CoSn2 (I4/mcm), (101) surface, 8.3 Å film | PBE | surface formation energy 0.71 J m⁻²